Computed values

CaLiAs [P-62m] by GGA-PBE → me* 0.29 m_0